Simulation summary

When the point defect Si(In) (next to 2 As and 2 P) in orthorhombic In3Ga3PAs5 in Pmm2 (1 in 6) is calculated with WC, the calculated gap between the highest occupied and lowest unoccupied levels is 0.000 eV.